First-principles data

compound, symmetry, system, functional, theoretical smallest valence-to-conduction band gap at the same k-point [eV]
RbNa3O2, P-3m1, on the lattice of RbAg3O2, PBE0, 1.949